First-principles data

| compound | symmetry | system | functional | remark | result |
|---|---|---|---|---|---|
| alpha-alumina | R-3c, no. 167 | P_i center | DD-RSH-CAM | a lower state may be missing; not converged with the cell's size; an unsure finite-size correction; the host's gap may be too wide; this method missed its lab check | transition level above valence band (+5/+4) 2.98 eV; transition level below conduction band (+5/+4) 7.00 eV |
| rhombohedral aluminum fluoride | - | Sb_Al center | G0W0@r2SCAN + r2SCAN relaxation energies | an unsure finite-size correction; the host's gap may be too narrow; not converged with the cell's size; not checked against measurements | transition level above valence band (+2/+1) 5.69 eV |
| InGaZnO4 (IGZO) | P2/m, no. 10 | nearest-neighbor O_i–O_i pair, with its cations ordered, in its lowest form at each charge | r2SCAN | the pair may not be bound; one charge would lose its carrier to a band; not checked against measurements | transition level above valence band (+2/0) -0.25 eV; pressure coefficient of the transition level's height above the valence band (+2/0) -22 meV/GPa; pressure coefficient of the transition level's depth below the conduction band (+2/0) 42 meV/GPa |
| N_Se defect in a free-standing 1T-SnSe2 monolayer | - | - | rev-vdW-DF2 | such values missed their lab check | transition level above valence band (0/-1) 0.49 eV; transition level below conduction band (0/-1) 0.23 eV; transition level relative to the vacuum level (0/-1) -5.69 eV |